Calculated properties

Calculations on monoclinic Ge3CSi12 in Pm, No. 6 with PET-OMAD-S (machine-learned potential) yield a GeSi3–CSi3 mixing energy (R3m endmembers as reference) of 39.93 meV per atom.